DFT results

optB88-vdW predicts that K1 Mg4 Sb3 in R-3m, rhombohedral has a hole effective mass (harmonic mean over directions) of 0.269 m_0, a G_H of 19.50 GPa, a Young's modulus (Voigt–Reuss–Hill average) of 47.93 GPa, a C11 of 65.96 GPa and a C12 of 23.81 GPa. GGA-PBEsol predicts that Hg1 Mg2 Se6 Zn3 in P3m1, trigonal has a calculated E_g^dir of 0.436 eV.